With r2SCAN+rVV10, we obtain for (2,4-dimethylpentadienyl)(ethylcyclopentadienyl)ruthenium adsorbed on amorphous Al2O3 with 7.2 OH per nm² (undissociated, 0.90 molecules/nm²) (remark: one small patch, and a learned potential made the glass; the surface is metastable, as it has a lower form) a closest-contact distance between adsorbate Ru and surface H atoms not bonded to each other of 2.51 Å and a maximum change in Ru–C bond length upon adsorption of -0.042 Å.
Calculations on tricarbonyl(1,3-cyclohexadiene)ruthenium adsorbed on α-cristobalite SiO2(101) with 2.4 OSiMe3 and 2.4 OH per nm² (coverage 0.61 per nm², intact) with r2SCAN+rVV10 (remark: distant slab atoms move, so it may depend on the cell's size; one of several forms of this termination) yield a closest-contact distance between adsorbate Ru and surface H atoms not bonded to each other of 3.35 Å and a maximum change in Ru–C bond length upon adsorption of 0.012 Å.